DFT results

Mo3Li4Cs2O12 (space group P1) was studied in r²SCAN, where its volume per atom equals 19 Å^3/atom.
CoMn3C (space group Pm-3m) was studied in r²SCAN, where its net magnetization equals 2.2 μB/atom.